The (11-20) surface of BaLaZn2Si2 (P-3m1) (8.5 Å film) was studied in r²SCAN+SOC, where its work function equals 3.0 eV.
The point defect Cl(Se) (site 2 of 6) in a sheet of ScBi₂SbSe₆ (1 in 24) was studied in DFT-r2SCAN (remark: doubtful), where its work function equals 4.6 eV.
cubic intermetallic NbMnCoGa(110) surface (F4̄3m) (8.3 Å film) was studied in DFT-PBEsol, where its work function equals 4.6 eV.
The (110) surface of Au5AgZn4 (P4/mmm) (8.6 Å film) was studied in r²SCAN+SOC, where its work function equals 4.7 eV.
The (010) surface of IrGaGe2 (Cmcm) (12.8 Å film) was studied in OFR2, where its work function equals 4.5 eV.
Within DFT-r2SCAN, the (311) surface of cubic nickel germanide (NiGe₂) (Fm3̄m) (8.5 Å film) is found to have a work function of 4.8 eV.
A (100) film of V3Rh7 (about 13 Å thick ({110} on the underlying cubic axes), with Pt for the outermost Rh) was studied in DFT-PBEsol, where its work function equals 4.5 eV.
Within TASK, hexagonal intermetallic Zr₂Ta₃Ir(101̄0) surface (P6₃/mmc) (4.8 Å film) is found to have a work function of 3.3 eV.